Calculated properties

| Compound | Symmetry | Case | lab value | Theory | Calculated electronic band gap [eV] |
|---|---|---|---|---|---|
| ordered Sr0.5Ca0.5O | R-3m | -4.5% biaxial strain in (11-20), no Poisson relaxation | - | LDA (VWN) | 3.05 |
| NbW | Fd-3m | -1% strain applied along the [001] axis | - | DFT-HSE06 | 0.00 |
| α-GeSe | Pnma | -1.5% biaxial strain in the (001) plane, other dimensions held | unstrained GeSe (orthorhombic, Pnma): band gap 1.16 eV | DFT-HSE06 | 1.31 |
| Mg2Hg2Se3Te | R3m | -2% biaxial strain in the (11-20) plane | - | DFT-HSE06 | 0.77 |
| Y4AlGa3O12 | P-1 | - | - | mBJ | 6.36 |
| MgCd2AsClI2 | Pm | - | - | DFT (LDA) | 0.99 |
| InGa3Al4N8 | R3m | - | - | HISS | 3.39 |
| Mg3Cu2 | P-3m1 | with the lattice vectors of Mg3Zn2 | - | HSEsol+SOC | 0.00 |
| Mn3FeAu2C2 | Pm | - | - | DFT-PBEsol | 0.00 |
| ZnSiP2 | Pna21 | - | ZnSiP2 (I-42d): band gap 2.14 eV (124 K, pseudodirect or indirect, weak, E perpendicular to c, possibly defect-related, absorption) | DFT-PBEsol | 1.35 |
| ordered Mg0.25Cd0.75Se | Pmm2 | - | - | r2SCAN+SOC | 1.40 |
| Ti3MoIr2 | Cmmm | (001) biaxial strain, ε = -0.5% | - | HISS | 0.00 |
| NiBi2 | C2/m | at 0.5 GPa | - | HSEsol | 0.00 |
| ScAl4Sb5 | I-4 | - | - | HISS | 2.09 |
| Ti3Ir2Si3 | P-62m | - | - | DFT-HSE06 | 0.00 |
| Ru3Zn2Si | Cmmm | with the lattice vectors of Ru3Al2Si | - | DFT-r2SCAN | 0.00 |